Q: What does r²SCAN give for cubic Ta (tantalum metal) in Pm-3n, No. 223?
A: The calculated band gap with spin-orbit coupling is 0.00 eV.
Experimentally, Ta (Im-3m) has a band gap of 0 eV (a metal, no gap).

Q: What does r²SCAN give for monoclinic HfZr₄N in C2/c, No. 15?
A: The calculated band gap with spin-orbit coupling is 0.00 eV.